KNaCd2Sb2 (P-3m1), (11-20) surface, 4.8 Å film by r²SCAN => conduction band minimum below the vacuum level 2.69 eV
NbPd2 (Immm) by HSE06 => average DOS within approximately ±0.2 eV of the Fermi level 0.481 states/eV per atom, average electron speed at the Fermi level 6.862 10⁵ m/s
orthorhombic SrO2 (No. 63) by PBEsol => calculated largest spacing between adjacent energy levels near the Fermi level 2.569 eV, calculated occupied-unoccupied gap 2.569 eV
monoclinic Sr4P2ClBr (No. 10), La_Sr defect (next to 1 Br, 2 Cl and 3 P), substitution level 1/16 by r²SCAN => cell length a 7.656 Å, cell parameter along the b axis 4.426 Å, lattice parameter c 7.667 Å, average of the 6 shortest interatomic distances from the doping site 3.099 Å, ΔV_atom/V_atom -1.419 %
monoclinic La3Pt4Zn3Cd (No. 8) by r²SCAN => density ρ 10.76 g/cm³, mean distance to the closest neighbouring atom 2.739 Å, cell length a 16.35 Å, cell parameter along the b axis 4.148 Å, lattice parameter c 7.676 Å, β (conventional cell) 116.9 degrees
orthorhombic Sc2Co2Zn(100) (No. 71), 5.9 Å thick by PET-OMat-S (machine-learned potential) => surface energy γ 1.59 J/m2
tetragonal CaFeNiAs2(100) (No. 119), 7.9 Å thick by PBEsol+DMFT (remark: not the ground state) => largest long-lived d-shell local moment in the paramagnetic state 2.081 Bohr magnetons, largest instantaneous d-shell magnetic moment 2.412 Bohr magnetons
hexagonal Sc2PAs (No. 194) by r²SCAN => enthalpy of formation -1.62 eV/atom
rhombohedral Y8NSe3S3 (No. 166), Vac_Se^× defect, 30-atom host supercell, chemical potentials taken from the elemental phases by LDA (remark: doubtful: it includes the strain energy of another functional's geometry) => E_f 4.46 eV
tetragonal Ta5Mo4Ni(110) (No. 123), 4.5 Å thick by r²SCAN => surface energy γ 2.76 J/m2
Ni2In3 (P-3m1), Sc substituting for Ni, 5.56% Sc by BEEF-vdW => average DOS within approximately ±0.4 eV of the Fermi level 0.369 states/eV per atom
tetragonal CoNi3Al2 (No. 99), Al_Ni^× defect (site 1 of 3), 24-atom host supercell, chemical potentials taken from the elemental phases by MACE-MPA-0 (machine-learned potential) => E_f -0.39 eV
rhombohedral Sr4AuN2I (No. 166) by r²SCAN => cell length a 3.958 Å, lattice parameter c 45.40 Å
tetragonal MgY2AlN (No. 123), Vac_Y^× defect, 30-site supercell by r²SCAN => average DOS within approximately ±0.4 eV of the Fermi level 0.389 states/eV per atom
Sc2RhGa8 (Cmmm), neutral Ga vacancy (site 3 of 3), 33-atom cell by PBEsol => average DOS within approximately ±0.4 eV of the Fermi level 0.356 states/eV per atom
monoclinic PbMnBr4 (No. 10), sheet, 3 ML by HSE06+D3 => magnetic moment 0.83 μ_B/atom
Ca2IrZn6 (P-3m1) by PBEsol (remark: doubtful) => average DOS within approximately ±0.2 eV of the Fermi level 0.332 states/eV per atom
tetragonal TaMoN (No. 129), Re_Ta defect, substitution level 1/8 by HSE06 => average DOS within approximately ±0.4 eV of the Fermi level 0.263 states/eV per atom
orthorhombic BaScAuS3(110) (No. 63), 3.8 Å thick by r²SCAN => ionization potential (IP) 5.07 eV
orthorhombic Ca5Sn2Sb (No. 69), Zn_Sn defect, substitution level 1/8 by LDA => average DOS within approximately ±0.4 eV of the Fermi level 0.441 states/eV per atom
monoclinic Nb2Mo2C3 (No. 12), Sc_Nb defect, substitution level 1/8 by r²SCAN => ΔE_sub -1.00 eV
rock-salt CrN, Pd_Cr defect, substitution level 1/16 by PBEsol (remark: not the ground state; doubtful: the k-mesh, or the interpolation on it, may be too coarse) => ΔV_atom/V_atom 2.188 %
tetragonal HfTi2N3 (No. 129), O_N defect (next to 6 Ti), substitution level 1/24 by OFR2 (remark: doubtful: it includes the strain energy of another functional's geometry) => ΔE_sub -1.43 eV
rhombohedral Cd4Se3Te(11-20) (No. 160), 10.9 Å thick by HSE06 => surface energy γ 0.27 J/m2